Simulation summary

- Pt1 Rh1 (R-3m, #166): PET-MAD-S 1.6 (machine-learned potential) E_form -0.06 eV per atom
- tetragonal scheelite BiVO4 (I41/a): PBE E_form -1.98 eV per atom
- cadmium chloride (CdCl2) (R-3m, #166): PET-OMat-S+D3(BJ) (machine-learned potential) E_form -1.35 eV per atom; vs observed: formation enthalpy -389 kJ/mol (C19, 298 K)
- Se1 Te5 Zn6 (P-4m2, #115): PBEsol E_form -0.43 eV per atom
- C1 N1 Nb1 Ti1 (R3m, #160): PBEsol E_form -1.23 eV per atom
- Remeika phase La3Co4Sn13: r2SCAN E_form -0.32 eV per atom
- Ga3 Na1 (Fm-3m, #225): r²SCAN+D4 E_form 0.04 eV per atom
- MnNiP2S6 (C2): rev-vdW-DF2 E_form -0.39 eV per atom
- C5 N1 Nb3 Ta3 (Pm, #6): MACE-MPA-0 (machine-learned potential) E_form -0.28 eV per atom
- Nb2 Se8 Ti1 V1 (C2/m, #12): PET-OMat-S (machine-learned potential) E_form -0.73 eV per atom
- SnSiGe2 (P3m1): PBEsol E_form 0.10 eV per atom
- PZT 50/50 (Pb2ZrTiO6) (I4/m, #87): r2SCAN E_form -2.61 eV per atom
- As3 Sb1 Ta5 (Cm, #8): PBEsol E_form -0.47 eV per atom
- As1 Ga3 In2 Sb4 (Cm, #8): r2SCAN E_form -0.26 eV per atom
- Ag1 Cr2 Cu1 S8 Ti2 (Imm2, #44): MACE-MPA-0 (machine-learned potential) E_form -0.86 eV per atom
- In1 Sb1 Se1 Te2 (R3m, #160): PET-MAD-S 1.6+D3(BJ) (machine-learned potential) E_form -0.35 eV per atom
- Ba2 O6 Ta1 Zr1 (Fm-3m, #225): PBEsol E_form -3.19 eV per atom
- C2 Li1 Mo1 (R-3m, #166): r²SCAN+rVV10 (remark: doubtful: it includes the strain energy of another functional's geometry) E_form 0.52 eV per atom
- Cu1 In1 S1 Se1 (P3m1, #156): PBE E_form -0.39 eV per atom
- Pt3NiAl6 (P3m1): PBEsol E_form -0.89 eV per atom
- CsKSBr3I3 (R3m): PBEsol E_form -0.90 eV per atom
- Al3 Ga2 In1 N6 (Cm, #8): PBE+D3(BJ) (remark: doubtful: it includes the strain energy of another functional's geometry) E_form -0.88 eV per atom
- Be1 S2 Se1 Zn2 (P3m1, #156): PBEsol E_form -0.77 eV per atom
- Cd1 Ir1 La1 (P-62m, #189): PET-OMat-S (machine-learned potential) E_form -0.54 eV per atom
- Ba4 Pb3 S8 Sn1 (P1, #1): PBE E_form -1.33 eV per atom
- Mo2N (R-3m): rVV10 (remark: doubtful: it includes the strain energy of another functional's geometry) E_form -0.23 eV per atom; vs observed: Mo2N (phase not stated): formation enthalpy -19.5 kcal/mol (298 K)
- hexagonal palladium silicide: PET-OMat-S (machine-learned potential) E_form -0.69 eV per atom; vs observed: formation enthalpy -240 kJ/mol (298 K)
- Li1 Mn2 Na1 S4 (Pmm2, #25): PBE (remark: not the ground state) E_form -0.82 eV per atom
- MgZnSi2O6 (Cm): PBEsol E_form -2.45 eV per atom
- Nb1 O4 Ti1 (Cm, #8): r2SCAN E_form -3.05 eV per atom
- As1 Br3 Cl2 Mg4 (P-62m, #189): r2SCAN E_form -1.54 eV per atom
- Cl6 Rb2 Sc1 Tl1 (Fm-3m, #225): LDA E_form -2.05 eV per atom